Within r2SCAN meta-GGA, hexagonal Ba(NO2)2·H2O (P6_5, hexagonal) is found to have a K/μ of 2.07, a speed of sound (longitudinal) of 3.85 km/s, a shear wave velocity of 2.09 km/s, a vm of 2.33 km/s, a characteristic Debye temperature Θ of 297 K and a minimum lattice thermal conductivity of 0.82 W/(m·K).
Within r²SCAN+rVV10, triclinic C6H10Cl2N2O (P-1, triclinic) is found to have a K/μ of 2.57, a speed of sound (longitudinal) of 4.19 km/s, a shear wave velocity of 2.12 km/s, a vm of 2.37 km/s, a characteristic Debye temperature Θ of 331 K and a minimum lattice thermal conductivity of 1.0 W/(m·K).
orthorhombic MnMg2O4 (Cmmm, orthorhombic) was studied in r²SCAN+U, where its K/μ equals 1.41, its speed of sound (longitudinal) equals 8.23 km/s, its shear wave velocity equals 4.97 km/s, its vm equals 5.49 km/s, its characteristic Debye temperature Θ equals 752 K and its minimum lattice thermal conductivity equals 2.1 W/(m·K).
tetragonal HfMgSc4 (P4/mmm, tetragonal) was studied in r2SCAN meta-GGA (remark: metallic, and in good metals electrons carry most of the heat), where its K/μ equals 1.68, its speed of sound (longitudinal) equals 4.93 km/s, its shear wave velocity equals 2.84 km/s, its vm equals 3.15 km/s, its characteristic Debye temperature Θ equals 326 K and its minimum lattice thermal conductivity equals 0.71 W/(m·K).